Simulation summary

W on Hf's site near the interface of amorphous HfO2 on monolayer WSe2, 3.4 Å into the amorphous HfO2 from interface 1, at a site bonded to 6 O by HSE06+D3(BJ) (remark: one site in one model; this method missed its lab check; includes rebonding) => vertical trap level above EV of monolayer WSe2 for charge +2 to +1 1.69 eV, reorganisation energy released in charge state +1 after vertical charge transition from +2 1.10 eV, vertical trap level above EV of monolayer WSe2 for charge +1 to +2 -0.46 eV, reorganisation energy released in charge state +2 after vertical charge transition from +1 1.06 eV, offset ΔQ of the potential energy minima in the configuration coordinate diagram, +2/+1 17.9 amu^½ Å